PET-OMAD-S (machine-learned potential) run on orthorhombic Li3La3Pd2PtSi3 (Imm2) finished: lowest Γ-point phonon frequency excluding acoustic modes (imaginary reported as negative) = 29.91 cm⁻¹
SevenNet-l3i5 (machine-learned potential) run on rhombohedral HgGaSbTe (R3m) finished: lowest Γ-point phonon frequency excluding acoustic modes (imaginary reported as negative) = 26.78 cm⁻¹
MACE-MPA-0 (machine-learned potential) run on tetragonal In4O3 (I4/mmm) finished: lowest Γ-point phonon frequency excluding acoustic modes (imaginary reported as negative) = -247.9 cm⁻¹
PET-OMat-S (machine-learned potential) run on SrZrWO6 (P312) finished: lowest Γ-point phonon frequency excluding acoustic modes (imaginary reported as negative) = 71.96 cm⁻¹
PET-OMat-S (machine-learned potential) run on monoclinic MgCd3Hg2Te6 (C2) finished: lowest Γ-point phonon frequency excluding acoustic modes (imaginary reported as negative) = 20.77 cm⁻¹
BEEF-vdW run on Pb2OSe (P4/nmm) finished: lowest Γ-point phonon frequency excluding acoustic modes (imaginary reported as negative) = -65.03 cm⁻¹
PET-MAD-S 1.6 (machine-learned potential) run on Pb2HfSe4 (I4/mmm) finished: lowest Γ-point phonon frequency excluding acoustic modes (imaginary reported as negative) = -81.99 cm⁻¹
MACE-MPA-0 (machine-learned potential) run on LaYIn2O6 (P4/mmm) finished: lowest Γ-point phonon frequency excluding acoustic modes (imaginary reported as negative) = -225.3 cm⁻¹
PBEsol run on monoclinic AgAu3Ge (C2/c) finished: lowest Γ-point phonon frequency excluding acoustic modes (imaginary reported as negative) = 15.62 cm⁻¹
MACE-MPA-0 (machine-learned potential) run on monoclinic Cd3SbBr3 (Pm) finished: lowest Γ-point phonon frequency excluding acoustic modes (imaginary reported as negative) = 18.36 cm⁻¹
PET-OMat-S (machine-learned potential) run on tetragonal CrCo7 (P4/mmm) finished: lowest Γ-point phonon frequency excluding acoustic modes (imaginary reported as negative) = 155.0 cm⁻¹
PBEsol run on Sc2Al2B3N7 (Imm2) finished: lowest Γ-point phonon frequency excluding acoustic modes (imaginary reported as negative) = -110.3 cm⁻¹
PBEsol run on scheelite-type KTcO4 (I41/a) finished: lowest Γ-point phonon frequency excluding acoustic modes (imaginary reported as negative) = 63.13 cm⁻¹, relative permittivity εr (electronic contribution, averaged over directions) = 2.820, mean long-wavelength refractive index = 1.679, birefringence Δn (ne − no) = 0.047
MACE-MPA-0 (machine-learned potential) run on orthorhombic Ga2B4AsSb5 (Pmm2) finished: lowest Γ-point phonon frequency excluding acoustic modes (imaginary reported as negative) = 51.76 cm⁻¹
PET-OMat-S (machine-learned potential) run on monoclinic Na2PuCl6 (C2/m) finished: lowest Γ-point phonon frequency excluding acoustic modes (imaginary reported as negative) = 54.17 cm⁻¹
MACE-MPA-0 (machine-learned potential) run on monoclinic Ni3Ag2Cu2 (C2/m) finished: lowest Γ-point phonon frequency excluding acoustic modes (imaginary reported as negative) = 74.35 cm⁻¹